| compound | space group | theory | result |
|---|---|---|---|
| Cs3MnBr5 | I4/mcm | r2SCAN+U+rVV10 | per-axis rms displacement of Cs atoms from equilibrium at 0 K 0.052 Å; per-axis rms displacement of Mn atoms from equilibrium at 0 K 0.054 Å; per-axis rms displacement of Br atoms from equilibrium at 0 K 0.060 Å |
| TiSb₂ | I4/mcm | DFT (r2SCAN) | per-axis rms displacement of Ti atoms from equilibrium at 0 K 0.042 Å; per-axis rms displacement of Sb atoms from equilibrium at 0 K 0.036 Å |
| PtCs₂C₂ | P-3m1 | DFT (r2SCAN) | per-axis rms displacement of Cs atoms from equilibrium at 0 K 0.052 Å; per-axis rms displacement of Pt atoms from equilibrium at 0 K 0.038 Å; per-axis rms displacement of C atoms from equilibrium at 0 K 0.065 Å |
| CrGa₂InS₆ | C2/c | DFT (r2SCAN) | per-axis rms displacement of In atoms from equilibrium at 0 K 0.041 Å; per-axis rms displacement of Ga atoms from equilibrium at 0 K 0.043 Å; per-axis rms displacement of Cr atoms from equilibrium at 0 K 0.042 Å; per-axis rms displacement of S atoms from equilibrium at 0 K 0.053 Å |
| CaFeSn2O6 | P42/nmc | r2SCAN+U | per-axis rms displacement of Ca atoms from equilibrium at 0 K 0.051 Å; per-axis rms displacement of Fe atoms from equilibrium at 0 K 0.044 Å; per-axis rms displacement of Sn atoms from equilibrium at 0 K 0.029 Å; per-axis rms displacement of O atoms from equilibrium at 0 K 0.056 Å |
| MnNiSi | Pnma | DFT (r2SCAN) | per-axis rms displacement of Mn atoms from equilibrium at 0 K 0.041 Å; per-axis rms displacement of Ni atoms from equilibrium at 0 K 0.039 Å; per-axis rms displacement of Si atoms from equilibrium at 0 K 0.045 Å |
| NiGa2TeO6 | C2/c | r2SCAN+U | per-axis rms displacement of Ni atoms from equilibrium at 0 K 0.040 Å; per-axis rms displacement of Ga atoms from equilibrium at 0 K 0.037 Å; per-axis rms displacement of Te atoms from equilibrium at 0 K 0.032 Å; per-axis rms displacement of O atoms from equilibrium at 0 K 0.056 Å |
| SnNiMgO₄ | Imma | r2SCAN+U | per-axis rms displacement of Mg atoms from equilibrium at 0 K 0.049 Å; per-axis rms displacement of Ni atoms from equilibrium at 0 K 0.038 Å; per-axis rms displacement of Sn atoms from equilibrium at 0 K 0.030 Å; per-axis rms displacement of O atoms from equilibrium at 0 K 0.052 Å |
| Ga₄MnZnS₈ | C2 | DFT (r2SCAN) | per-axis rms displacement of Zn atoms from equilibrium at 0 K 0.048 Å; per-axis rms displacement of Mn atoms from equilibrium at 0 K 0.050 Å; per-axis rms displacement of Ga atoms from equilibrium at 0 K 0.044 Å; per-axis rms displacement of S atoms from equilibrium at 0 K 0.052 Å |
| Re₄GdSi₂ | Pnnm | DFT (r2SCAN) | per-axis rms displacement of Gd atoms from equilibrium at 0 K 0.031 Å; per-axis rms displacement of Re atoms from equilibrium at 0 K 0.026 Å; per-axis rms displacement of Si atoms from equilibrium at 0 K 0.043 Å |
| ordered Cu₃Ta₀.₅Nb₀.₅Te₄ | P-4m2 | r2SCAN+rVV10 | per-axis rms displacement of Cu atoms from equilibrium at 0 K 0.049 Å; per-axis rms displacement of Ta atoms from equilibrium at 0 K 0.031 Å; per-axis rms displacement of Nb atoms from equilibrium at 0 K 0.035 Å; per-axis rms displacement of Te atoms from equilibrium at 0 K 0.038 Å |
| CaSO₄ | P6₄22 | DFT (r2SCAN) | per-axis rms displacement of Ca atoms from equilibrium at 0 K 0.049 Å; per-axis rms displacement of S atoms from equilibrium at 0 K 0.043 Å; per-axis rms displacement of O atoms from equilibrium at 0 K 0.064 Å |
| NH₈F₅ | I4₁/a | r2SCAN+rVV10 | per-axis rms displacement of N atoms from equilibrium at 0 K 0.080 Å; per-axis rms displacement of H atoms from equilibrium at 0 K 0.146 Å; per-axis rms displacement of F atoms from equilibrium at 0 K 0.087 Å |
| Sr2CaMgSe4 | P2/m | r2SCAN+rVV10 | per-axis rms displacement of Sr atoms from equilibrium at 0 K 0.043 Å; per-axis rms displacement of Ca atoms from equilibrium at 0 K 0.051 Å; per-axis rms displacement of Mg atoms from equilibrium at 0 K 0.069 Å; per-axis rms displacement of Se atoms from equilibrium at 0 K 0.044 Å |
| PaLaBa₂O₆ | P2₁/c | DFT (r2SCAN) | per-axis rms displacement of Ba atoms from equilibrium at 0 K 0.039 Å; per-axis rms displacement of La atoms from equilibrium at 0 K 0.033 Å; per-axis rms displacement of Pa atoms from equilibrium at 0 K 0.026 Å; per-axis rms displacement of O atoms from equilibrium at 0 K 0.067 Å |
| LiMg(NH3)2(BH4)3 | P63/m | DFT (r2SCAN) | per-axis rms displacement of Li atoms from equilibrium at 0 K 0.118 Å; per-axis rms displacement of Mg atoms from equilibrium at 0 K 0.066 Å; per-axis rms displacement of B atoms from equilibrium at 0 K 0.083 Å; per-axis rms displacement of N atoms from equilibrium at 0 K 0.085 Å; per-axis rms displacement of H atoms from equilibrium at 0 K 0.168 Å |